Calculated properties

Crystal	System	Functional	Remark	Result
otherwise H-covered Si(001)-2×1 with unrebonded SB steps	reaction H2O(g) → OH* + H* (dissociative adsorption) at two neighbouring atoms of a step's edge (bare Si and bare Si), 4.73 nm² cell	RPBE//r2SCAN+rVV10	r2SCAN+rVV10 missed its lab check on barriers; a lower path may exist; a spin crossing wasn't calculated	activation barrier from the adsorbed state 0.09 eV; transition-state energy relative to the separated reactants -0.38 eV; reverse activation energy 2.01 eV
otherwise H-covered Si(001)-2×1 with rebonded SB steps	reaction Si2H6(g) → SiH3* + SiH3* (dissociative adsorption; SiH3 goes to the Si atom and SiH3 to the Ge atom) at two neighbouring rebonded atoms at a step's foot (bare Si and bare Ge), 4.73 nm² cell	r2SCAN+rVV10	this method missed its lab check on barriers	activation barrier from the adsorbed state 0.35 eV; transition-state energy relative to the separated reactants -0.17 eV; reverse activation energy 2.35 eV
β-phase Si$_3$N$_4$(0001) with surface group densities of 6.0 nm⁻² (NH$_2$) and 6.0 nm⁻² (NH)	reaction N-H* + N-Hf(NEtMe)3* → (N)2Hf(NEtMe)2* + HNEtMe (later ligand exchange; following N-H* + Hf(NEtMe)4 → N-Hf(NEtMe)3* + HNEtMe; the grafted Hf is bonded to one NH and one NH2 of the surface), A = 1.50 nm² per surface cell	RPBE//r2SCAN+rVV10	r2SCAN+rVV10 missed its lab check on barriers	ΔE‡ 0.94 eV; E$_b$,rev referenced to the adsorbed products 0.76 eV
amorphous SiO2 with 4.1 OH per nm², carrying the product of O-H* + Mo(cht)(CO)3 → O-Mo(CO)3(cht·H)*	reaction Mo(CO)3(cht·H)* + H2 → MoH(CO)3* + cht·H2, A = 1.45 nm² per cell	rev-vdW-DF2//r2SCAN+rVV10	not checked against measurements; one patch of a glass that a learned potential made; the slab has a lower form	E$_a$ from the adsorbed state 1.17 eV; transition-state energy relative to the separated reactants 1.03 eV; reaction energy from the separated reactants to the adsorbed products 0.20 eV; reaction energy from the separated reactants to the separated products 1.28 eV; ΔE$_{rxn}$ (separated reactants → separated products, surface annealed) 0.96 eV; gaseous product desorption energy 1.07 eV
bare GaAs(110)	reaction Si (adatom) + Ga (top layer) → Si (top layer) + Ga (adatom) (an adatom's exchange into the top layer), A = 1.35 nm² per surface cell	HSE06-D3(BJ)//r2SCAN+rVV10	not checked against measurements	ΔE‡ 0.89 eV; reverse activation energy 1.74 eV
amorphous Al2O3 with 7.2 OH per nm²	reaction PhPO3H2 → C6H6O3P* + H* (by O-H scission; PhPO3H2 = phenylphosphonic acid), 1.11 nm² cell	rev-vdW-DF2//r2SCAN+rVV10	r2SCAN+rVV10 missed its lab check on barriers; a lower path may exist; includes a surface proton's move; one patch of a glass that a learned potential made; other bonds change too; the slab has a lower form	E$_a$ from the adsorbed state 0.86 eV
a-HfO$_2$ with an OH site density of 6.7 sites/nm²	reaction O-H* + TiCl4 → O-TiCl3* + HCl, A = 1.19 nm² per cell	rev-vdW-DF2//r2SCAN+rVV10	r2SCAN+rVV10 missed its lab check on barriers; includes a surface proton's move; one patch of a glass that a learned potential made; the adsorbed molecule has a nearly broken bond	E$_a$ from the adsorbed state 0.75 eV
otherwise clean Ge(001)-2×1	reaction C2H5* → H* + C2H4(g) (β-hydride elimination; the group's β H atom goes to a surface Ge atom that is two bonds from its site) at the two atoms of one dimer (Ge-C2H5 and Ge-H), 2.56 nm² cell	r2SCAN+rVV10	not checked against measurements	ΔE‡ 1.81 eV; E$_b$,rev referenced to the adsorbed products 0.53 eV; overall reaction barrier, maximum energy rise from any state to a subsequent state, including product desorption 1.97 eV